Simulation summary

- O₆Si₂Sn (C222, orthorhombic), +0.8% biaxial strain in the (001) plane: DFT-PBEsol calculated smallest direct gap 3.287 eV
- scandium indium oxide (ScIn₃O₆) (R3, rhombohedral), +1.6% biaxial strain in the (0001) plane, other dimensions held: DFT-PBE mean electron mass 0.25 m_e